S substituting for Ti at the coincidence interface of C54 TiSi2(001) with Ta-terminated WC-type TaN(0001), one solute atom per 1.38 nm², matched at 7:19 surface cells, rotated by 4.2°, TaN strained by -1.2% and -1.8%, with a the shortest axis and c the longest
functional: r²SCAN
remark: not checked against measurements; an idealized interface, with no sites tried inside the TaN; the host has moments that may be an artifact; the conductor would break within itself first
energy to move a solute from a substitutional site in bulk TiSi2 to the TiSi2 fracture surface (negative if bound): -5.37 eV